crystal; case; method; remark; result
dissociation of adsorbed Al(C2H5)Cl2 into adsorbed AlCl2 and C2H5 on the Al-terminated Al3Ta(110) surface; -; rev-vdW-DF2; "this method missed its lab check; the saddle is mainly another motion than the bond's breaking"; "Ea from the adsorbed reactant 0.66 eV; ETS relative to the gas-phase reactant -1.41 eV"
In-Ga-Zn oxide (amorphous, 3:2:1 metal atomic ratio); "O atom (neighbours Ga at 1.81 Å (which has 4 O), Zn at 1.98 Å (5 O), In at 2.09 Å (5 O); 2.96 Å from the defect) at an O vacancy (charge +2; the missing O was bonded to 3 In and 1 Ga; nearest metals Ga at 2.1 Å, In at 2.3 Å, In at 2.4 Å, In at 2.8 Å and Zn at 2.9 Å)"; LAK ΔSCF on r2SCAN geometries; "not checked against measurements; a learned potential made the glass; includes a lasting rearrangement of the glass; without the cell's charged background, about 0.2 eV higher per unit of positive charge"; oxygen 1s core-level binding energy minus its mean value in the film without defects -0.44 eV
amorphous Al2O3 with 7.2 F per nm²; "surface Al atom (bonded to F and 3 O; 1.6 Å below the adsorbate-free surface's top heavy atom) beside intact adsorbed ClF3, coverage 0.90 per nm²"; HSE06 ΔSCF on r2SCAN+rVV10 geometries; "its lab check passed, but had no case like this; one small patch, and a learned potential made the glass; the surface is metastable, as it has a lower form; partly dissociated, with a bond stretched by over 18%; its calibration, in a metal, may not carry over; a bond of the surface opens"; Al 2p3/2 core-level binding energy (CLBE, from the surface's pre-adsorption vacuum level, aligned to one measured peak) 81.10 eV
bare Mo(110) surface versus an amorphous Si3N4 surface with 4.3 NH2 per nm² and 4.3 NH per nm²; "initial uptake of Mo(CO)6 after the inhibitor trimethylamine (100 Pa; a full layer wherever it stays), partial pressure of the precursor: 10 Pa"; transition-state theory on rev-vdW-DF2//r2SCAN+rVV10 (no better than guessing on published processes); "this method missed its lab check on sticking probabilities; first steps on ideal surfaces, not a film's selectivity; one patch of a glass that a learned potential made; the slab has a lower form; this approach missed its lab check on selectivity; uptake on Mo(110) is rough"; "log10 of the relative uptake rate on Mo(110) versus Si3N4 at 150 °C 8.0; log10 of the relative uptake rate on Mo(110) versus Si3N4 at 250 °C 6.2; log10 of the relative uptake rate on Mo(110) versus Si3N4 at 350 °C 5.0"
gas-phase reaction YCl2(NEt2) → YCl2 + NEt2; -; PBE0-D3(BJ); not checked against measurements; "ΔH_diss(298 K) of the bond 356.7 kJ/mol; ΔS(298 K, 1 bar) for the reaction 177 J/(mol K)"
gaseous SnCl2(AsH3); name: (arsine)dichlorotin; PBE0-D3(BJ)//ωB97X-D3(BJ); not checked against measurements; "vertical IP 9.07 eV; adiabatic IE 8.64 eV; EA_v 0.50 eV; AEA to a weakly bound anionic complex of fragments 1.43 eV; vertical detachment energy of the anion (weakly bound fragments) 1.88 eV"
surface reaction Mo(NH3)I(ads) → Mo(NH2)I(ads) + H(ads) on the Mo/N-terminated (001) plane of β-Mo2N; -; harmonic transition-state theory on r2SCAN+rVV10//rev-vdW-DF2; "the same calculation in rev-vdW-DF2 missed its lab check on barriers; the program warned about an electronic state"; log10 kb (s⁻¹ per site, unit coverages) at 300 °C -2.8
splitting of CH2NH* into co-products CH2* and NH* on the (321) face of molybdenum; -; harmonic transition-state theory on rev-vdW-DF2; this method missed its lab check on barriers; "200 °C forward rate constant, log10(k/s⁻¹) 7.1; 300 °C forward rate constant, log10(k/s⁻¹) 8.2; 400 °C forward rate constant, log10(k/s⁻¹) 9.0; log10 kb (s⁻¹ per site, unit coverages) at 300 °C 0.0; log10 of the fraction of gas-phase collisions with the surface that lead to reaction at 300 °C 0.0"
gaseous InCl3(PMe3); name: trichloro(trimethylphosphine)indium; ωB97M-V without VV10//ωB97X-D3(BJ); not checked against measurements; α_iso (static, electronic) 21.0 Å^3
the aqueous cleavage of the P-O bond of [PH(O)2-OCH2CH3]⁻ by acid hydrolysis with H3O⁺; 3 further explicit waters, etchant at 1 mol/L, direct path with no adduct; LC-ωPBE-D3(BJ)/SMD//B3LYP-D4; this method missed its lab check; "activation free energy at 25 °C (largest rise from the reactants or any earlier minimum) 113.6 kJ/mol; log10 k (Eyring, per bond, k in s⁻¹, 25 °C, 1 M etchant) -7.1"
dissociation of adsorbed SiCl3OH into adsorbed SiCl3 and OH on Si-terminated hexagonal MoSi2(10-11); -; r2SCAN+rVV10//rev-vdW-DF2; the same calculation in rev-vdW-DF2 missed its lab check; "Ea from the adsorbed reactant 0.69 eV; ETS relative to the gas-phase reactant 0.13 eV"
Si-rich a-SiN:H with 13 at.% H (Si52N56H16 model); reaction Si-N + H2 → Si-H + H-N of one molecule with one Si-N bond, at one 1.79 Å bond picked for a low transition state, with the attacked Si bonded to 2 N and 2 Si, and the leaving N to 3 Si at angles of 112° and 115° to the bond, with the molecule beside it, before it reacts; r2SCAN+rVV10; the glass is a bond-switching model; "d(Si–N) between the attacked and leaving atoms 1.79 Å; Si–H attack distance (target atom to the attacking atom of the molecule) 2.93 Å; distance d(H–H) between the molecule's attacking atom and the atom being transferred 0.75 Å; d(N_leaving–H_transferred) 2.29 Å"
ligand-exchange pathway from IrH(CO)4 + SiH2Cl2 to IrCl(CO)4 + SiH3Cl in the gas phase; -; ωB97X-D3(BJ); -; "singlet TS entropy relative to isolated reactants (T = 298 K, p = 1 bar) -154.9 J/(mol K); change in zero-point energy on going from the free reactants to the singlet transition state 1.0 kJ/mol"
α-cristobalite SiO2(101) surface with 4.9 single silanol groups per nm²; "O atom (in C4H13N2OZr; bonded to H and Zr; accepting an H bond from O) of the adsorbed product of the step O-Zr(NMe2)3* + H2O → O-Zr(NMe2)2(OH)* + HNMe2 (earlier: Zr(NMe2)4 binds at O-H and loses NMe2 as HNMe2), 0.61 nm⁻² coverage"; HSE06 ΔSCF on r2SCAN+rVV10 geometries; "not checked against measurements; the product may have lower forms"; O 1s BE shift from O with 2 bonded H neighbors in H2O vapor -2.53 eV
Br-adsorbed Cu(100) (θ = 11.8 Br/nm², initially adsorbate-free surface); 1.01 nm^2 surface supercell; r2SCAN+rVV10; a rebuilt layer, which a real surface needn't reach; "average Bader charge on added Br atoms coordinated to 3 Cu -0.43 e; average Br–Cu distance for added Br with 3 bonded Cu neighbours 2.484 Å"
bare (001)-oriented monoclinic WO3 surface; ordered monolayer of the thiol C11H24S (R-SH → RS* + H*, R = undecyl, H* on a surface anion), 1.84 molecules/nm², 1 per cell; rev-vdW-DF2; "this kind of calculation missed its lab check; protons moved, so the layer isn't quite the equation's product"; ML thickness (top atom of uncoated substrate to top atom of film, leaving out H) 5.6 Å